Computed values

monoclinic Sr2La2CuMnO8 (space group C2/m) by r²SCAN+U → elastic modulus c46 0.2 GPa
tetragonal TiCo2Cu (space group P4/mmm) by r2SCAN meta-GGA → elastic modulus c11 300 GPa, elastic modulus c12 118 GPa, elastic modulus c13 154 GPa, elastic modulus c33 240 GPa, elastic modulus c44 146 GPa, elastic modulus c66 134 GPa
Cs2SnSe3 (space group C2/m) by r²SCAN+rVV10 → elastic modulus c46 -0.5 GPa
orthorhombic LaYIn2 (space group Pmmm) by r2SCAN meta-GGA → elastic modulus c11 75.3 GPa, elastic modulus c12 51.6 GPa, elastic modulus c13 31.7 GPa, elastic modulus c22 81.1 GPa, elastic modulus c23 45.1 GPa, elastic modulus c33 87.1 GPa
TlCeP2S6 (space group P21/c) by r2SCAN meta-GGA → elastic modulus c11 35.0 GPa, elastic modulus c12 17.4 GPa, elastic modulus c13 14.7 GPa, elastic modulus c22 43.3 GPa, elastic modulus c23 25.8 GPa, elastic modulus c33 57.7 GPa
tetragonal Y2CoIrB2N2 (space group P-4m2) by r2SCAN meta-GGA → elastic modulus c11 328 GPa, elastic modulus c12 153 GPa, elastic modulus c13 144 GPa, elastic modulus c33 403 GPa, elastic modulus c44 115 GPa, elastic modulus c66 143 GPa
orthorhombic MgPdZn (space group Cmcm) by r2SCAN meta-GGA → elastic modulus c44 58.3 GPa, elastic modulus c55 71.7 GPa, elastic modulus c66 71.2 GPa
orthorhombic Lu2Ni3Si5 (space group Ibam) by r2SCAN meta-GGA → elastic modulus c11 231 GPa, elastic modulus c12 123 GPa, elastic modulus c13 104 GPa, elastic modulus c22 242 GPa, elastic modulus c23 96.7 GPa, elastic modulus c33 224 GPa
monoclinic Ba5Ru2O9(O2) (space group C2/c) by r2SCAN meta-GGA → elastic modulus c11 133 GPa, elastic modulus c12 60.0 GPa, elastic modulus c13 66.9 GPa, elastic modulus c22 124 GPa, elastic modulus c23 64.0 GPa, elastic modulus c33 220 GPa
monoclinic CoCrTe4 (space group P2/m) by r²SCAN+rVV10 → elastic modulus c46 7.8 GPa
orthorhombic SrSn2S4 (space group Pnma) by r²SCAN+rVV10 → elastic modulus c11 44.2 GPa, elastic modulus c12 33.1 GPa, elastic modulus c13 31.5 GPa, elastic modulus c22 51.5 GPa, elastic modulus c23 34.4 GPa, elastic modulus c33 70.9 GPa
Ca2FeRuB2 (space group P-4m2) by r²SCAN+rVV10 → elastic modulus c11 129 GPa, elastic modulus c12 21.0 GPa, elastic modulus c13 14.6 GPa, elastic modulus c33 69.2 GPa, elastic modulus c44 20.4 GPa, elastic modulus c66 70.5 GPa